First-principles data

orthorhombic barium oxide (BaO2) (#62) (at p = 3 GPa) was studied in HSE06@PBE, where its theoretical Eg equals 5.33 eV.

trigonal copper indium aluminum oxide (Cu2InAlO4) (#164) (under biaxial strain of +0.8% in the (0001) plane) was studied in DFT-PBE, where its theoretical Eg equals 0.74 eV.

Within optB88-vdW, Ta4VC5 (R-3m) (-1% biaxial strain in the (0001) plane) is found to have a theoretical Eg of 0.00 eV.

Within HSE06@PBE, Cs2AgInCl6 double perovskite (Fm-3m) (+2% uniaxial strain along [111], other dimensions held) is found to have a theoretical Eg of 2.28 eV.